Computed values

formula  symmetry  case  functional  remark  energy relative to the Pm-3m structure [meV/atom]
cubic HfPbO3  #221  Pmmm prior to relaxation  DFT (LDA)  -  0.00
Si-II  -  -  PET-MAD-S 1.6 (machine-learned potential)  -  -1.46
hexagonal Sb  #194  -  DFT-r2SCAN  doubtful  339.2
rhombohedral NbNaO3  #161  -  SevenNet-0 (machine-learned potential)  -  -29.59
tetragonal SnSrO3  #140  -  DFT (LDA)  doubtful: it includes the strain energy of another functional's geometry  -40.77
rhombohedral FeLaO3  #167  -  MACE-MPA-0 (machine-learned potential)  -  -90.30
cubic perovskite ZrBaO3  -  initial symmetry R3m  rigid-ion Morse (force field)  -  0.00
hexagonal YAlO3  P63/mmc  -  DFT-PBEsol  -  -21.44